Computed values

At the DFT-r2SCAN level, an O atom (bonded to 1 In and 2 Ga; 3.99 Å from the defect) at an O vacancy (charge +2; the missing O was bonded to 1 In and 2 Ga; nearest metals In at 1.9 Å, Ga at 2.0 Å, Ga at 2.6 Å, Ga at 2.7 Å and In at 3.3 Å) in amorphous In-Ga oxide (In:Ga = 1:5) (remark: such values missed their lab check; a learned potential made the glass; includes a lasting rearrangement of the glass) shows a ¹⁷O quadrupole coupling C_Q (eQV_zz/h) of 6.06 MHz and an asymmetry parameter η of the electric field gradient tensor of 0.24.

At the rev-vdW-DF2 with HSE06 band edges level, substitutional aluminum on the magnesium site (Al_Mg) in cubic ordered Mg0.75Cd0.25Te [#215] (an ordered alloy, with the pure elements as reservoirs) (remark: not checked against measurements) shows a defect formation energy at mid-gap of 0.96 eV and an equilibrium charge state for a mid-gap Fermi level of 1 e.

According to DFT-HSE06, the vacancy–cadmium complex (V_Ga–Cd_Ga) in wurtzite gallium nitride (net spin 2 μB at charge 0 and 3 μB at charge -1, in a metastable form at charge 0) (remark: the same atoms are lower as another defect; may be a broken-symmetry spin state; the spin is unsure; the carrier's state changes on the way, so the curve is extrapolated; the carrier changes its orbital on the way; such barriers missed their lab check, and real ones can be far lower) has a Marcus barrier for electron capture in charge state 0 of 1.54 eV.

According to PBEsol ΔSCF on HSE06 geometries, a C atom (bonded to 2 H at 1.09 to 1.10 Å and 2 C at 1.61 Å; bonded to the added H; 0.5 Å into the 4H-SiC from the interface at the Si face (0001) of 4H-SiC) at a regular C-C bond with added 2 H (charge 0; 0.6 Å into the 4H-SiC from the interface at the Si face (0001) of 4H-SiC) in a stack of model 4 of a 4H-SiC slab with SiO2-covered polar surfaces (remark: atoms' shifts narrowly missed their lab check; one small model of the interface; the named bond stays whole, and another breaks) has a C 1s CLS vs. the same atom with the defect absent of -0.46 eV, a contribution of initial-state effects to the carbon 1s XPS shift compared with the same atom without the defect of -0.73 eV and a final-state component of the C 1s CLS vs. the same atom in the defect-free cell of 0.27 eV.

According to DFT (LDA), P42/nmc tetragonal Hf0.5Zr0.5O2, Mg on 6.25% of cation sites, compensating O vacancies on 3.12% of O sites (clamped to the polar phase's (001) plane at -2% biaxial strain, in its own lowest orientation, one quasi-random Hf15Zr15Mg2O62 cell) (remark: the same calculation in r2SCAN+rVV10 missed its lab check) has an energy above the polar Pca2_1 film of -22.7 meV per formula unit.

At the r²SCAN+rVV10//rev-vdW-DF2 level, WCl5* + Si* → WCl4* + SiCl* on Si-terminated tetragonal WSi2(112) with a Si precoverage of 14.5 per nm² (1.24 nm² cell) (remark: the same calculation in rev-vdW-DF2 missed its lab check on clean surfaces' barriers; the barrier may be too high, as the path starts above the reactants' lowest state; the surface itself rearranges; the search may have missed a lower arrangement of the layer; the path may rise further; only an estimate, as no saddle converged; further bonds break past the saddle) shows an Ea relative to separately adsorbed reactants of 2.14 eV.

According to DD-PBE0 on HSE06 geometries, Zn on In's site next to interstitial F in bixbyite In2O3 [Ia-3] (charge -1, spin 1/2, on the In site with 6 O at a mean 2.18 Å, about C1 symmetry, nucleus: O with 1 Zn at 2.01 Å and 2 In at 2.20 to 2.27 Å, with the most spin) has an isotropic hyperfine interaction with the oxygen-17 nucleus of -51.0 MHz, a ¹⁷O anisotropic hfi parameter (A∥ − a)/2 of -130 MHz, a CQ(¹⁷O) of -13.5 MHz and a N↑ − N↓ in the atom's Voronoi cell of 0.867 electrons.

According to HSE06 on r²SCAN+rVV10 geometries, Zn/Si co-substituted GaN in the layered hexagonal phase, kept flat, with cation-site fractions of 16.7% and 16.7%, respectively (clamped to the wurtzite phase's (0001) plane at 0% biaxial strain, one quasi-random Ga32Zn8Si8N48 cell) (remark: this method missed its lab check) has a calculated band-gap energy (counting any defect levels) of 2.71 eV.